Calculated properties

With BLYP, we obtain for In3Se (space group C2/m) a N(E) within ~0.4 eV of EF of 0.374 states/eV per atom. With r2SCAN+SOC, we obtain for NbTi4ZrN6 (space group P3m1, no. 156) a N(E) within ~0.4 eV of EF of 0.405 states/eV per atom. Calculations on the point defect Au_Cr in L12-ordered Pt3Cr (25% Au-doped) with r²SCAN yield a N(E) within ~0.4 eV of EF of 1.113 states/eV per atom, a degree of spin polarisation around EF of 38.39 %, a total spin moment ms of the cell of 8.517 μ_B and a maximum atom-resolved spin moment of 3.120 μ_B. Calculations on BiAuAg2Ca4 (space group R-3m, no. 166) with GGA-PBEsol yield a N(E) within ~0.4 eV of EF of 0.523 states/eV per atom, a Voigt–Reuss–Hill shear modulus of 19.70 GPa, a Hill-averaged Young's modulus of 51.54 GPa, an elastic tensor component C11 of 77.55 GPa, an elastic tensor component C12 of 34.00 GPa and an elastic tensor component C13 of 28.99 GPa. With optPBE-vdW, we obtain for Rh4YLa2Sb3 (space group P-4m2, no. 115) a N(E) within ~0.4 eV of EF of 0.739 states/eV per atom. Calculations on the neutral point defect O_i in Ni2Pt3Fe7 (space group P2/m, no. 10) (24-site supercell) with r²SCAN yield a N(E) within ~0.4 eV of EF of 0.568 states/eV per atom, a degree of spin polarisation around EF of -55.26 %, a total spin moment ms of the cell of 47.71 μ_B and a maximum atom-resolved spin moment of 3.141 μ_B. With GGA-PBEsol, we obtain for V substituting for Cr in Cr3C2 (space group R-3c) (1 in 24) a N(E) within ~0.4 eV of EF of 1.019 states/eV per atom. Calculations on a neutral O vacancy (site 2 of 3) in RhPO5 (space group C2/c) (28-atom cell) with r2SCAN-L yield a N(E) within ~0.4 eV of EF of 0.408 states/eV per atom, a total spin moment ms of the cell of 0.031 μ_B and a maximum atom-resolved spin moment of 0.026 μ_B. With HSE, we obtain for In substituting for Pd (next to 6 Pd and 8 Sc) in Sc4RhPd3 (space group P4/mmm) (1 in 12) a N(E) within ~0.4 eV of EF of 0.498 states/eV per atom. Calculations on Ag3Y3Si2Ge (space group P-62m, no. 189) with MS-B86bl yield a N(E) within ~0.4 eV of EF of 0.185 states/eV per atom. Calculations on the point defect In_Mg in VMg2O4 (space group Fd-3m, no. 227) (sublattice concentration 1/8) with r²SCAN yield a N(E) within ~0.4 eV of EF of 0.289 states/eV per atom, a degree of spin polarisation around EF of 100 %, a total spin moment ms of the cell of 5 μ_B and a maximum atom-resolved spin moment of 1.317 μ_B. With AM05, we obtain for a neutral Ga vacancy (next to 8 Ga and 4 Mg) in MgZnGa6 (space group P4/mmm) (32-atom cell) a N(E) within ~0.4 eV of EF of 0.372 states/eV per atom. Calculations on Rh2RuYC (space group P4/mmm, no. 123) with GGA-PBEsol (remark: doubtful: the average over energy may be far from the value at the Fermi level itself, and can even change the other way) yield a N(E) within ~0.4 eV of EF of 0.535 states/eV per atom. With GGA-PBEsol, we obtain for the point defect Cu_Mn in Ga2Co2Ir2FeMn (space group P-4m2, no. 115) (sublattice concentration 1/4) a N(E) within ~0.4 eV of EF of 0.560 states/eV per atom, a degree of spin polarisation around EF of 8.99 % and a maximum atom-resolved spin moment of 3.092 μ_B. Calculations on Y4CuIn (space group P21/m) with HSE yield a N(E) within ~0.4 eV of EF of 0.635 states/eV per atom. Calculations on Cs substituting for K in a sheet of KOsOCl4 (1 in 4) with GGA-PBEsol yield a N(E) within ~0.4 eV of EF of 0.602 states/eV per atom, a degree of spin polarisation around EF of -19.52 % and a maximum atom-resolved spin moment of 0.275 μ_B.